DFT results

crystal  symmetry  theory  formation energy [eV/atom]
orthorhombic CuGa2Y  Cmmm, orthorhombic  r2SCAN  -0.59
CuFe2V3O12  P-1  r²SCAN+U  -1.88
Al2B24C  Pnn2  r2SCAN  0.00
tetragonal Cl6GeMgSn  P4_2nm, tetragonal  r²SCAN+rVV10  -1.39
Lu2FeB6  Pbam  r2SCAN  -0.69
C8H20N2O10  P21/c  r²SCAN+rVV10  -0.69
Y2MgVO6  C2/m  r²SCAN+U  -3.33
tetragonal Br4I2SeTl2  I4/m, tetragonal  r²SCAN+rVV10  -0.47